Computed values

* (001) TiV₂Si₆ surface (C222), t_film = 12.8 Å: DFT-HSE06 (remark: doubtful: it includes the strain energy of another functional's geometry) surface energy 2.5 J/m2
* (112̄0) GeHfO₃ surface (R3m), t_film = 5.8 Å: DFT-r2SCAN surface energy 0.7 J/m2
* (112̄0) YPtP surface (P6̄m2), t_film = 8.2 Å: DFT-PBEsol surface energy 1.6 J/m2
* (101) Ti₃Mo₂Co surface (P4/mmm), t_film = 11.6 Å: EAM (force field) surface energy 2.0 J/m2
* (100) CaRuAsF surface (P4/nmm), t_film = 8.1 Å: DFT-HSE06 (remark: doubtful: it includes the strain energy of another functional's geometry) surface energy 1.3 J/m2
* nickel(II) selenide (NiSe) (P4₂/mnm), (110) facet, t_film = 9.1 Å: DFT (LDA) (remark: doubtful: it includes the strain energy of another functional's geometry) surface energy 1.4 J/m2
* (101) Nb₅SiAs₂ surface (I4/mcm), t_film = 11.4 Å: PET-MAD-S 1.6 (machine-learned potential) surface energy 1.9 J/m2
* SrRhCoAs2 (I-4m2), (100) surface, 3.9 Å film: TM (remark: doubtful: it includes the strain energy of another functional's geometry) surface energy 1.2 J/m2
* (100) Sc₂MoSi₂ surface (P4/mbm), t_film = 6.7 Å: DFT-r2SCAN surface energy 2.3 J/m2
* TiVGe (I4/mmm), (001) surface, 13.8 Å film: DFT-HSE06 (remark: doubtful: it includes the strain energy of another functional's geometry) surface energy 1.8 J/m2
* (112̄0) Hf₃N surface (P6₃22), t_film = 5.5 Å: PET-MAD-S 1.6 (machine-learned potential) surface energy 2.8 J/m2
* Zr4Ru (I4/m), (100) surface, 11.7 Å film: DFT-PBEsol surface energy 2.1 J/m2
* La6Al7 (R-3m), (10-11) surface, 14.9 Å film: DFT-HSE06 (remark: doubtful: it includes the strain energy of another functional's geometry) surface energy 1.0 J/m2
* (112̄0) layered LiRhO₂ surface, t_film = 9.1 Å: vdW-DF2 (remark: doubtful: it includes the strain energy of another functional's geometry) surface energy 1.9 J/m2
* MgZn2S2Se (Imm2), (100) surface, 7.8 Å film: PET-OMat-S (machine-learned potential) surface energy 0.4 J/m2
* (100) Ti₆CN₂O₃ surface (C2/m), t_film = 12.8 Å: MACE-MPA-0 (machine-learned potential) surface energy 1.2 J/m2
* (110) TaAu₄ surface (I4/mmm), t_film = 4.1 Å: HSE12s (remark: doubtful: it includes the strain energy of another functional's geometry) surface energy 1.4 J/m2
* BaCaSb (P4/nmm), (100) surface, 9.9 Å film: DFT-r2SCAN surface energy 0.4 J/m2
* (112̄0) Zr₄GeC₂S surface (P6̄m2), t_film = 8.4 Å: DFT-r2SCAN surface energy 2.1 J/m2
* Ni6Zn2N (Fm-3m), (111) surface, 4.2 Å film: DFT-r2SCAN surface energy 2.0 J/m2
* (010) Pd₃NiZn₂ surface (Cmmm), t_film = 6.3 Å: PET-OMat-S (machine-learned potential) surface energy 1.3 J/m2
* Ge3SiC (Cm), (010) surface, 3.7 Å film: MACE-MPA-0 (machine-learned potential) surface energy 0.6 J/m2
* (010) Ge₂Si₂C surface (Cm), t_film = 5.4 Å: DFT-PBEsol surface energy 1.4 J/m2
* (110) ScHfIrPd surface (F4̄3m), t_film = 11.5 Å: PET-OMat-S (machine-learned potential) surface energy 1.3 J/m2